A lithium substitutional on magnesium in rock-salt magnesium oxide (charge 0, spin 1/2, about C4v symmetry, nucleus: O with 5 Mg at 2.06 to 2.09 Å and 1 Li at 2.15 Å, 3.0 Å from the atom with the most spin, mean of 4 alike) was studied in DD-PBE0 on HSE06 geometries (remark: HSE06, which gave the structure, may spread the hole too far), where its ¹⁷O Fermi contact term equals -3.59 MHz, its A$_{dip}$(¹⁷O) (A∥ = A$_{iso}$ + 2A_dip) equals -5.53 MHz, its e²qQ/h for ¹⁷O equals -0.71 MHz and its spin-up minus spin-down electron count in the atom's Voronoi cell equals 0.031 electrons.
An In atom (bonded to 6 O; 3.87 Å from the defect) at an O vacancy (charge +2; the missing O was bonded to 3 Ga; nearest metals Ga at 1.4 Å, Ga at 2.2 Å, Ga at 2.4 Å, Ga at 3.4 Å and Ga at 3.5 Å) in amorphous oxide of In and Ga in the atomic ratio 1:5 was studied in DFT-r2SCAN (remark: such values missed their lab check, which had only other elements; a learned potential made the glass; the structure isn't a minimum in HSE06; includes a lasting rearrangement of the glass), where its C_Q(¹¹⁵In) equals 186 MHz and its electric field gradient asymmetry parameter equals 0.47.
a Si3≡C• dangling bond near the SiO$_{2}$/4H-SiC polar-face interfaces, model 2 (0.8 Å into the 4H-SiC from interface 2, the C face, (000-1), of 4H-SiC against SiO2, total charge 0, reaction: C• + H2 → C-H + H) was studied in r²SCAN + harmonic transition-state theory (remark: one path at one site in one model; only H's modes are counted; no tunnelling; the same calculation in HSE06 missed its lab check), where its hydrogen/deuterium rate ratio of the back reaction at 125 °C equals 1.9 and its hydrogen/deuterium rate ratio of the back reaction at 400 °C equals 1.7.
A surface Al atom (bonded to H and 9 Al; 0.2 Å above the adsorbate-free surface's top heavy atom) beside the adsorbed product of the step NH3 → NH2* + H* (NH3 dissociates at a bond to H) on bare (111)-oriented aluminum surface (coverage 0.91 per nm²) was studied in r²SCAN+rVV10 (remark: the product may have lower forms), where its bond distance R(Al–H) equals 1.63 Å, its smallest bond length d(Al–Al) equals 2.75 Å and its upper end of the Al–Al bond-length range equals 3.01 Å.
Within HSE06 on r²SCAN geometries, the In vacancy at the In core of the 60° perfect dislocation in indium phosphide (InP) in F$\bar{4}$3m, No. 216 (Burgers vector 1/2⟨110⟩, line along ⟨110⟩, glide plane (111), core structure: glide set, with a 5/7 ring and a single period, one defect per 16.7 Å of line) (remark: not checked against measurements; includes the potential of a charged line, which depends on the cell; a neighbour fills the vacancy at the core or in the bulk) is found to have a (+1/-1) transition level above the bulk valence band maximum for the defect at the dislocation core of 0.62 eV.
Within DFT-r2SCAN, a Zn atom (bonded to 5 O; 3.67 Å from the defect) at interstitial H (charge +1; as a hydroxyl; nearest metals Ga at 2.4 Å, Ga at 2.5 Å, Ga at 2.7 Å, Ga at 3.1 Å and Ga at 3.4 Å) in amorphous oxide of Ga and Zn in the atomic ratio 5:1 (remark: not checked against measurements; a learned potential made the glass; includes a lasting rearrangement of the glass; without the cell's charged background, about 0.2 eV higher per unit of positive charge; with the core hole its sign may differ) is found to have an initial-state Zn 1s core-level shift (CLS) from the mean Zn binding energy in the defect-free film of 0.03 eV and a Zn 1s BE shift (initial state only, same atom, defective minus pristine) of 0.09 eV.
Within DFT-HSE06, the magnesium-carbon pair (Mg$_{Al}$–C$_{N}$) in wurtzite aluminum nitride (charge +1, spin 1/2, about C1 symmetry) (remark: this charge is never the stable one) is found to have a net unpaired spin on all aluminum atoms combined of 0.09 electrons, a net unpaired spin on all carbon atoms combined of 0.66 electrons, a net unpaired spin on all magnesium atoms combined of 0.04 electrons and a net unpaired spin on all nitrogen atoms combined of 0.21 electrons.
interstitial H near the interface of Si$_{3}$N$_{4}$ on the polar faces of Al$_{0.25}$Ga$_{0.75}$N (0.1 Å into the amorphous Si3N4 from interface 2, the N face, (000-1), of Al0.25Ga0.75N against Si3N4, bonded to 1 N at charge +1, bonded to 1 Si at charge -1) was studied in DFT-HSE06 (remark: one site in one model; a metastable level; the H stays a proton, with its electrons on the stack's own atoms; this method missed its lab check; includes rebonding), where its defect level above the Al$_{0.25}$Ga$_{0.75}$N VBM for a change of charge from 0 to +1 with atoms frozen in the initial-state geometry equals 2.09 eV, its E$_{relax}$ after vertical transition (0 → +1) equals 1.60 eV and its ΔQ (+1/0) equals 3.8 amu^½ Å.